{"compound": "SrRhP", "space_group": "P-6m2", "method": "LAK", "formation energy from the elements [eV per atom]": -0.98}
{"compound": "Sc3Y2GaN6", "space_group": "P3m1", "method": "DFT-PBEsol", "formation energy from the elements [eV per atom]": -1.49}
{"compound": "GeS2O8", "space_group": "C2/m", "method": "r²SCAN+D3(BJ)", "formation energy from the elements [eV per atom]": -1.35}
{"compound": "ScPdCu", "space_group": "I4mm", "method": "DFT-PBEsol", "formation energy from the elements [eV per atom]": -0.57}
{"compound": "W3IrPt2", "space_group": "P4/mmm", "method": "PET-OMat-S (machine-learned potential)", "formation energy from the elements [eV per atom]": -0.23}
{"compound": "Ir2PdGa3", "space_group": "P4/mmm", "method": "PET-OMat-S (machine-learned potential)", "formation energy from the elements [eV per atom]": -0.44}
{"compound": "HfSn3Se8", "space_group": "P-3m1", "method": "DFT (LDA)", "formation energy from the elements [eV per atom]": -0.55}
{"compound": "PtAuAg2", "space_group": "P4mm", "method": "MS0", "formation energy from the elements [eV per atom]": 0.01}